Simulation summary

HISS run on near-interface N-Si2 dangling bond in the Si2N2O/Si(001) system, 0.9 Å into the amorphous Si2N2O from interface 1, total charge 0, reaction: N-H → bare N + H in a nearby bond (remark: one path at one site in one model; the atom ends bonded to another, not bare; the bonds that change differ from those named; not checked against measurements) finished: energy of the final state relative to the neutral passivated site alone = 0.89 eV